Compound, System, Theory, Remark, Result
a-InGaZnO (In:Ga:Zn = 3:2:1), "Ga atom (bonded to 4 O; 3.47 Å from the defect) at interstitial H (charge -1; as a hydroxyl; nearest metals Zn at 2.3 Å, Ga at 2.5 Å, In at 2.7 Å, In at 2.7 Å and In at 2.7 Å)", DFT-r2SCAN, "such values missed their lab check; a learned potential made the glass; it may ionize in a larger cell; metals trap two of the electrons, and in HSE06 such forms are almost never as stable as charge +1; includes a lasting rearrangement of the glass", quadrupole coupling C_Q of ⁷¹Ga -15.3 MHz; field-gradient asymmetry η 0.75
a-InGaZnO (In:Ga:Zn = 1:3:2), "Ga atom (bonded to 4 O at 1.83 to 1.88 Å) (the lower in coupling of 2 such), defect-free, melt-quenched sample 1", r2SCAN with semicore states, such values missed their lab check; a learned potential made the glass, quadrupole coupling C_Q of ⁷¹Ga -17.5 MHz